DFT results

| Crystal | Method | Remark | Result |
|---|---|---|---|
| N₅₅Si₃₀B₁₅ glass (density 2.791 g/cm³) | r²SCAN with HSE06's shift | a learned potential made the glass; this method failed a lab check: refractive index | refractive index at 633 nm 2.038 |
| amorphous Sb30Ge20Se50 | r²SCAN+rVV10 | a learned potential made the glass | density 5.056 g/cm³; Young's modulus 22.7 GPa; mean coordination 2.76; mean bond length 2.582 Å; formation energy -0.124 eV/atom |
| Mo₅₀B₄₀Co₅Si₅ glass | r2SCAN meta-GGA | a learned potential made the glass | density 8.242 g/cm³; mean coordination 11.3; mean bond length 2.528 Å; formation energy -0.131 eV/atom |
| Ge₂₅As₂₄Si₁₀S₄₁ glass | a learned potential | - | density 3.297 g/cm³; number density 38.12 atoms/nm³; mean coordination 2.90 |
| Ta₀.₄₅Si₀.₄Y₀.₁₅O₁.₀₇₅N₀.₇₁₇ glass | r2SCAN meta-GGA | a learned potential made the glass | formation energy -2.227 eV/atom |
| 59ZnO–21GeO₂–14WO₃–6SnO₂ glass (mol%) | r2SCAN meta-GGA | a learned potential made the glass | static dielectric constant 12.1 |
| C₅₀B₂₆N₂₄ glass (density 3.153 g/cm³) | r²SCAN+rVV10 | a learned potential made the glass | Young's modulus 629 GPa; mean coordination 3.69; mean bond length 1.530 Å; formation energy 0.0498 eV/atom; pressure 16 GPa |
| amorphous Si68Al32 oxynitride with 15% N | r²SCAN+rVV10 | a learned potential made the glass | density 2.621 g/cm³; Young's modulus 106 GPa; mean coordination of the cations 4.08; mean bond length 1.699 Å; formation energy -2.67 eV/atom |
| Si₀.₆₈Ca₀.₂B₀.₁₂O₁.₅₃₉N₀.₁₃₄ glass | r²SCAN+rVV10 | a learned potential made the glass | density 2.476 g/cm³; Young's modulus 68.0 GPa; mean coordination of the cations 4.24; mean bond length 1.822 Å; formation energy -2.83 eV/atom |
| 69.5Ta₂O₅–20.3ZrO₂–10.2TiO₂ glass (mol%) | r²SCAN with HSE06's shift | a learned potential made the glass | calculated Tauc gap 4.67 eV; refractive index at 633 nm 2.082 |
| As₄₀Te₄₅Se₁₅ glass | r²SCAN+rVV10 | a learned potential made the glass | density 5.178 g/cm³; Young's modulus 18.5 GPa; mean coordination 2.45; mean bond length 2.601 Å; formation energy 0.0823 eV/atom |
| amorphous As5Se50Te45 | r²SCAN with HSE06's shift | a learned potential made the glass | refractive index at 1550 nm 4.090 |
| C₈₀B₁₀N₁₀ glass (density 3.281 g/cm³) | r²SCAN with HSE06's shift | a learned potential made the glass; this method failed a lab check: refractive index | refractive index at 633 nm 2.626 |
| Ag₂₃As₂₃S₅₄ glass | r²SCAN+rVV10 | a learned potential made the glass | density 4.405 g/cm³; Young's modulus 27.8 GPa; mean coordination 3.40; mean bond length 2.463 Å; formation energy -0.0605 eV/atom |
| 74ZnO–26GeO₂ glass (mol%) | r²SCAN+rVV10 | a learned potential made the glass | density 5.169 g/cm³; Young's modulus 84.9 GPa; mean coordination of the cations 4.23; mean bond length 1.932 Å; formation energy -1.63 eV/atom |
| 73.3Al₂O₃–17.1La₂O₃–9.5SiO₂ glass (mol%) | r2SCAN meta-GGA | a learned potential made the glass | static dielectric constant 10.7 |
| 71SiO₂–29B₂O₃ glass (mol%) | r2SCAN meta-GGA | a learned potential made the glass | static dielectric constant 3.78 |
| Si₄₃C₃₂N₂₅ glass (density 2.767 g/cm³) | r2SCAN meta-GGA | a learned potential made the glass | static dielectric constant 12.1 |
| Si₄₆C₃₃H₂₁ glass (density 2.357 g/cm³) | r2SCAN meta-GGA | a learned potential made the glass | static dielectric constant 10.1 |
| amorphous Zn44Si30W20In6 oxide | r²SCAN+rVV10 | a learned potential made the glass | density 4.888 g/cm³; Young's modulus 60.7 GPa; mean coordination of the cations 4.44; mean bond length 1.868 Å; formation energy -2.24 eV/atom |
| B₄₈N₃₉C₈H₅ glass (density 3.013 g/cm³) | r²SCAN with HSE06's shift | a learned potential made the glass; this method failed a lab check: refractive index | refractive index at 633 nm 2.508 |
| amorphous Co67B12Fe11Y10 | r2SCAN meta-GGA | a learned potential made the glass | density 7.611 g/cm³; mean coordination 12.0; mean bond length 2.559 Å; formation energy 0.0125 eV/atom |
| 91.3SiO₂–8.7B₂O₃ glass (mol%) | r²SCAN+rVV10 | a learned potential made the glass | density 2.142 g/cm³; Young's modulus 55.7 GPa; mean coordination of the cations 3.83; mean bond length 1.587 Å; formation energy -2.91 eV/atom |
| Si₀.₆₉Al₀.₃₁O₀.₇₃₈N₀.₇₃₈ glass | r²SCAN+rVV10 | a learned potential made the glass | density 2.958 g/cm³; Young's modulus 180 GPa; mean coordination of the cations 4.11; mean bond length 1.748 Å; formation energy -2.00 eV/atom |
| amorphous Sb50Si10P8Te32 | r²SCAN+rVV10 | a learned potential made the glass | density 5.506 g/cm³; Young's modulus 25.9 GPa; mean coordination 2.90; mean bond length 2.759 Å; formation energy 0.0523 eV/atom |
| 60.6SiO₂–20.2GeO₂–6.4Al₂O₃–12.8ZrO₂ glass (mol%) | r²SCAN with HSE06's shift | a learned potential made the glass | calculated Tauc gap 6.09 eV; refractive index at 633 nm 1.574 |
| H₄₅C₂₀B₁₉N₁₆ glass (density 1.889 g/cm³) | r²SCAN with HSE06's shift | a learned potential made the glass; this method failed a lab check: refractive index | refractive index at 633 nm 1.997 |
| Ge₂₉As₅Te₄₀Se₂₆ glass | r²SCAN with HSE06's shift | a learned potential made the glass; this method failed a lab check: Tauc gap, between like materials | calculated Tauc gap 0.744 eV |
| 60La₂O₃–40Ta₂O₅ glass (mol%) | r²SCAN with HSE06's shift | a learned potential made the glass | calculated Tauc gap 5.23 eV; refractive index at 633 nm 2.031 |
| 51Al₂O₃–35Sc₂O₃–14Lu₂O₃ glass (mol%) | r2SCAN meta-GGA | a learned potential made the glass | static dielectric constant 12.6 |
| Al₀.₅₃B₀.₃₉La₀.₀₈O₀.₆₇₃N₀.₅₅₁ glass | r²SCAN with HSE06's shift | a learned potential made the glass | refractive index at 633 nm 1.870 |
| B₃₂Cu₃₁Zr₁₉Ir₁₈ glass | r2SCAN meta-GGA | a learned potential made the glass | density 9.827 g/cm³; mean coordination 10.9; mean bond length 2.564 Å; formation energy -0.274 eV/atom |